Simulation summary

Formula	System	Theory	Remark	Change on doping in the vacuum-level step (polarization's positive face minus polarization's negative face) [eV]
freestanding (111)-oriented Hf0.5Zr0.5O2 thin film 6 cation layers thick, cut from the ferroelectric orthorhombic Pca2_1 phase	P along c, Hf/Zr alternating planes, 1×2, +P face capped with 2 OH⁻ and −P face with 2 H⁺, 2×La_Hf and 1×V_O per 91 Å² cell, dopants in the topmost cation layer at the H⁺-capped −P face	r²SCAN+rVV10	not checked against measurements; includes a lasting rearrangement of the host; sensitive to the arrangement of H	0.55
a free-standing (111) film of 6 cation layers cut from polar orthorhombic (Pca21) Hf0.5Zr0.5O2	polar axis c, Hf and Zr in alternate planes, with 1 × (OH⁻ added on the positive face and H⁺ added on the negative face), doped with 1 Si for Hf per 45 Å² cell, dopants in the middle layers	LDA on r²SCAN+rVV10 geometries	not checked against measurements; sensitive to the arrangement of H; its sign can depend on which middle layer the dopants took	0.31
freestanding (111)-oriented ZrO2 thin film 6 cation layers thick, cut from the ferroelectric orthorhombic Pca2_1 phase	P along c, +P face capped with 1 OH⁻ and −P face with 1 H⁺, 2 Y substituting Zr plus 1 O vacancy per 46 Å² cell, dopants in the top cation layer of the +P face	r²SCAN on r²SCAN+rVV10 geometries	not checked against measurements; includes a lasting rearrangement of the host; sensitive to the arrangement of H	-0.81